We ran DFT-PBE on Fe3Co2Ni in Cmmm (+2% biaxial strain in the (001) plane) and found that its density of states within about 0.2 eV of the Fermi energy is 1.110 states/eV per atom, its near-EF spin polarization is -74.83 %, its highest spin magnetic moment among all atomic sites is 2.767 Bohr magnetons, its energy difference ΔE with respect to the unstrained lattice is 1.401 meV atom⁻¹ and its ⟨σ∥⟩ (tension positive) is 0.586 GPa. When hexagonal LiIO3 in P63 (+2% biaxial strain in the (0001) plane) is calculated with DFT-PBE, the ε(0) is 8.2. When unstrained LiIO3 (P63) is measured, the static permittivity is 6.6 (for longitudinal-wave transducer element). When Na2Mg2CS in P4mm (+1.5% biaxial strain in the (001) plane) is calculated with SevenNet-l3i5 (machine-learned potential), the energy difference ΔE with respect to the unstrained lattice is 1.831 meV atom⁻¹ and the ⟨σ∥⟩ (tension positive) is 1.029 GPa. We ran DFT (LDA) on monoclinic Ta3WC4 in C2/c and found that its minimum first-shell coordination distance d_min of Ta is 2.179 Å and its longest Ta–neighbour distance in the first coordination sphere is 2.232 Å. We ran DFT (r2SCAN) on monoclinic ordered Zr0.4Ti0.6N in C2/m and found that its minimum first-shell coordination distance d_min of Ti is 2.109 Å and its longest Ti–neighbour distance in the first coordination sphere is 2.226 Å. We ran DFT-PBEsol on trigonal Zn3S2Se in P3m1 and found that its lattice parameter along the a axis is 3.848 Å, its c-axis length is 18.91 Å, its mass density is 4.646 g/cc, its average nearest-neighbour interatomic distance is 2.342 Å, its minimum first-shell coordination distance d_min of S is 2.312 Å and its longest S–neighbour distance in the first coordination sphere is 2.343 Å. We ran DFT-PBE on orthorhombic FePtPdNi in Pmmm (-3.6% biaxial strain in the (001) plane) and found that its longest Pd–neighbour distance in the first coordination sphere is 2.734 Å and its lattice strain Δd/d0 of the (001) planes is 3.985 %. When tetragonal CdSn3Cu2O6 in P4mm is calculated with rev-vdW-DF2, the heat of formation is -1.03 eV per atom. We ran DFT-PBEsol on tetragonal ordered Ba0.5Sr0.5TiO3 in P4mm (+1% biaxial strain in the (110) plane) and found that its cell volume per atom is 12.4 A^3/atom. When trigonal RuBiCl in P3m1 is calculated with rev-vdW-DF2, the heat of formation is 0.09 eV per atom. When monoclinic InGaO3 in Cm (+3% uniaxial strain along [001]) is calculated with MACE-MPA-0 (machine-learned potential), the energy difference ΔE with respect to the unstrained lattice is 3.529 meV atom⁻¹ and the axial stress under uniaxial loading (tensile positive) is 3.263 GPa. When orthorhombic HfZr2Ni3 in Amm2 is calculated with BLYP, the calculated E_gap is 0.00 eV. When orthorhombic GaB5N3P3 in Amm2 (at 1.5 GPa) is calculated with PBEsol+D3(BJ), the density of states within about 0.4 eV of the Fermi energy is 0.030 states/eV per atom. We ran DFT-PBEsol on monoclinic RhPtCo3Al10 in Pm (+1.5% biaxial strain in the (001) plane) and found that its longest Co–neighbour distance in the first coordination sphere is 2.694 Å and its lattice strain Δd/d0 of the (001) planes is -0.973 %. When cubic Sr2TiSnO6 in Fm-3m is calculated with LAK (remark: doubtful), the hole conductivity effective mass (directional harmonic mean) is 1.147 m0. When tetragonal Ti2Ag in I4/mmm is calculated with EAM (force field), the cell volume per atom is 17.9 A^3/atom. We ran EAM (force field) on L11 NiCu and found that its cell volume per atom is 11.4 A^3/atom. We ran DFT-PBEsol on monoclinic ordered Sn0.5Si0.5O2 in P21/c (-1.2% biaxial strain in the (001) plane) and found that its hole conductivity effective mass (directional harmonic mean) is 1.390 m0, its energy difference ΔE with respect to the unstrained lattice is 4.015 meV atom⁻¹ and its ⟨σ∥⟩ (tension positive) is -5.137 GPa. When orthorhombic CaCdZn in Ima2 (-1.5% biaxial strain in the (001) plane) is calculated with PET-OMAD-S (machine-learned potential), the cell volume per atom is 22.3 A^3/atom. We ran MACE-MPA-0 (machine-learned potential) on monoclinic CoGe (+4.5% shear strain between [010] and [100]) and found that its energy difference ΔE with respect to the unstrained lattice is 7.677 meV atom⁻¹ and its shearing stress is 4.107 GPa. When NbWIr2O8 in Pm is calculated with AM05, the density of states within about 0.4 eV of the Fermi energy is 0.407 states/eV per atom. We ran DFT-PBEsol on monoclinic ordered Sn0.5Ge0.5Sb2Te4 in Cm (+2.4% biaxial strain in the (001) plane) and found that its longest Sn–neighbour distance in the first coordination sphere is 3.413 Å and its lattice strain Δd/d0 of the (001) planes is -1.511 %. We ran DFT-PBEsol on trigonal AgInO2 in P3m1 and found that its heat of formation is -0.74 eV per atom. We ran DFT (r2SCAN) on Pd5TlAs in P4/mmm (+2% uniaxial strain along [100]) and found that its calculated E_gap is 0.00 eV. We ran DFT-PBEsol on InAl4Sb5 in Cm and found that its mass density is 4.591 g/cc, its average nearest-neighbour interatomic distance is 2.674 Å, its lattice parameter along the a axis is 14.58 Å, its length of lattice vector b is 4.400 Å, its c-axis length is 10.77 Å and its angle β between the conventional lattice vectors a and c is 119.5 degrees. We ran PET-OMat-S+D3(BJ) (machine-learned potential) on Sn3Ge3N8 in Pm (-2% biaxial strain in the (001) plane) and found that its energy difference ΔE with respect to the unstrained lattice is 7.373 meV atom⁻¹ and its ⟨σ∥⟩ (tension positive) is -4.314 GPa. When a two-dimensional (2D) nanosheet of AlIn4GaTe3Se3 (-1.5% biaxial strain in its plane) is calculated with DFT (r2SCAN) (remark: doubtful), the hole conductivity effective mass (directional harmonic mean) is 3.151 m0. We ran GLLB-SC on orthorhombic Na2FBr in Pmmn (-2.4% biaxial strain in the (100) plane, other dimensions held) and found that its calculated E_gap is 7.06 eV. When tetragonal Ge5Sn in I-4m2 (+0.75% uniaxial strain along [001]) is calculated with DFT-PBEsol, the cell volume per atom is 24.9 A^3/atom. We ran DFT-PBE on rhombohedral NiCoSi4 in R-3m (at 16 GPa) and found that its density of states within about 0.4 eV of the Fermi energy is 0.180 states/eV per atom. We ran HSE06@PBE on h-WO3 in P6/mmm (+4.5% shear strain between [11-20] and [1-100]) and found that its calculated smallest valence-to-conduction band gap at the same k-point is 2.796 eV. In the lab, unstrained WO3 (P21/c) shows a smallest direct gap of 3.5 eV (direct optical gap, photoelectrochemical). We ran DFT-PBEsol on Li2NiAlO4 in C2/m and found that its density of states within about 0.2 eV of the Fermi energy is 0.249 states/eV per atom, its near-EF spin polarization is 99.91 % and its highest spin magnetic moment among all atomic sites is 0.735 Bohr magnetons.